First-principles data

r2SCAN+rVV10 run on Pb2OF2 (P42/mcm) finished: density = 7.80 g/cm³, energy above competing phases = 26 meV/atom, cohesive energy = 4.20 eV/atom [experimental value: Pb2OF2 (P42/nmc): density 8.16 g/cm³ (single crystal, measured density)]